First-principles data

When one Ca atom on free-standing monolayer InSe with one Se vacancy in the upper face (where it lands from above) is calculated with r2SCAN+rVV10, the electrons lost by Ca according to Bader charge analysis is 1.45 e, the Hirshfeld-partitioned spin magnetization on Ca is 0.00 μ_B, the M_tot is 0.0 μ_B, the shortest calcium–selenium distance is 2.66 Å and the shortest calcium–indium distance is 3.21 Å.
When the reaction In(acnac)* + F* + Hacnac(g) → In(acnac)2* + HF(g) (acnac = 4-iminopent-2-en-2-olate) at a top In atom (originally bonded to 6 F) on InF3 (01-12) (1.17 nm² cell) is calculated with r2SCAN+rVV10 (remark: not checked against measurements; a state may be metastable; crowded by its periodic images), the reaction energy for uptake of the ligand is -0.09 eV.
We ran RPBE//rev-vdW-DF2 on MoCl4* + Al* → MoCl3* + AlCl* over Mo(110) at an Al precoverage of 14.3 per nm² (1.12 nm² cell) (remark: the clean surface's value is doubtful; the barrier may be too low, as DFT didn't follow the whole path) and found that its coverage-induced shift of the transition-state energy from its clean-surface value, both relative to the gas phase is 1.93 eV.
When one Ar atom in silicon-rich amorphous SiN:H network in which H makes up 13% of the atoms (Si52N56H16 cell) (at one cell's bottleneck, in a ring of 6 Si and 5 N atoms, centred 0.92 Å from the nearest atom of the undisturbed glass, closest contact Ar to N 2.52 Å) is calculated with r2SCAN on r2SCAN+rVV10 geometries (remark: not checked against measurements; the glass is a bond-switching model; bonds of the glass change), the overall permeation barrier along the optimal minimum-energy path (MEP) through the glass, referenced to the isolated gas species is 6.04 eV and the diffusion barrier (highest point on the lowest-barrier path through the glass, relative to the lowest-energy site) is 5.63 eV.
We ran r2SCAN on B at the Σ17 (410) symmetric tilt grain boundary ([001] tilt axis) in fcc Cu (substituting on the most compressed Cu site, one solute atom per 0.79 nm²) (remark: this method missed its lab check) and found that its solute segregation energy, referenced to an interstitial site in bulk Cu (negative values favour segregation) is -1.20 eV.
When a C atom (bonded to 3 C, and to W of the surface) of intact adsorbed benzaldehyde on bare W(110) (coverage 0.88 per nm²) is calculated with r2SCAN ΔSCF on r2SCAN+rVV10 geometries (remark: not checked against measurements), the core-level C 1s binding-energy shift (relative to C bonded to 3 C in gaseous benzaldehyde, after adding the adsorbate-free surface's work function) is -1.33 eV, the initial-state part of the C 1s shift (relative to C bonded to 3 C in gaseous benzaldehyde, after adding the adsorbate-free surface's work function) is 1.55 eV and the final-state (screening) part of the C 1s shift (relative to C bonded to 3 C in gaseous benzaldehyde, after adding the adsorbate-free surface's work function) is -2.88 eV.
When Ru [Fm-3m] (in shear on (111) along [1-10], other stresses relaxed) is calculated with r2SCAN, the minimum eigenvalue of the acoustic tensor at 7% shear strain is 127.8 GPa.
We ran RPBE//rev-vdW-DF2 on the reaction Co(tmeda)Cl2* → Co(CH3N(CH2)CH2CH2N(CH3)CH3)Cl2* + H* on Si-terminated CoSi2(111) precovered with 8.1 H per nm² (1.49 nm² cell, tmeda: tetramethylethylenediamine) (remark: an adsorbed state may be short-lived; it may split as it lands; the layer has a lower arrangement that the search missed; the barrier may be far too high, as the path may not begin at the reactant's lowest pose) and found that its ETS − EIS, with the adsorbed reactant as initial state is 2.34 eV.
We ran optB88-vdW//rev-vdW-DF2 on the reaction NbI5* → NbI4* + I* on Si-terminated NbSi2(10-12) precovered with 3.3 N(CH3)2 per nm² (1.53 nm² cell) (remark: the same calculation in rev-vdW-DF2 missed its lab check on clean surfaces' barriers; the barrier may be too high, as the path starts above the reactants' lowest state; the saddle has no imaginary mode on a rigid slab; the surface itself rearranges; the layer rearranges into a higher form than its reference, and a lower one may exist; the search may have missed a lower arrangement of the layer) and found that its ETS − EIS, with the adsorbed reactant as initial state is 0.94 eV, its Ea,app (from the gas-phase reactant) is -1.63 eV and its coverage-induced shift of the transition-state energy from its clean-surface value, both relative to the gas phase is 1.61 eV.
When an O atom (bonded to 3 Ga; 3.55 Å from the defect) at interstitial H (charge -1; as a hydroxyl; nearest metals Ga at 2.4 Å, Ga at 2.4 Å, Ga at 2.6 Å, Ga at 2.6 Å and Ga at 2.6 Å) in Ga2O3 in the amorphous phase is calculated with HSE06 on r2SCAN geometries (remark: such values missed their lab check; a learned potential made the glass; metals trap two of the electrons; includes a lasting rearrangement of the glass), the C_Q (e²qQ/h) of ¹⁷O is 5.05 MHz.
When a free-standing (110) slab of tetragonal (P42/nmc) Hf0.5Zr0.5O2 with 6 cation layers (indexed on a 3.6 × 3.6 × 5.2 Å cell, Hf and Zr in alternate planes, with 1 × (3 O replaced by 2 N) on each face per 26 Å² cell) is calculated with r2SCAN+rVV10 (remark: not checked against measurements; it may have no barrier to the lower form; only metastable), the mean d(N–cation) of interior N with 4 cation neighbours is 2.05 Å and the mean Bader partial charge of 4-fold cation-coordinated N in the film interior is -1.59 e.
We ran LAK on r2SCAN geometries on Hg-doped InAs (F-43m, 2.8×10²⁰ cm⁻³, 1.56% of In sites substituted) (periodic array of neutral dopants, at the undoped r2SCAN+rVV10 lattice, no spin-orbit coupling) (remark: not checked against measurements) and found that its εv − εF for the undoped host with a jellium background at matched hole concentration is 0.111 eV.